Calculated properties

1. Ba$_3$Au$_4$Cu$_2$(010) (C2/m), slab thickness = 9.2 Å: HISS density of states within about 0.2 eV of the Fermi level 0.286 states/eV per atom
2. Y$_3$NbRu$_4$(110) (P4/mmm), slab thickness = 11.6 Å: vdW-DF-cx density of states within about 0.2 eV of the Fermi level 0.772 states/eV per atom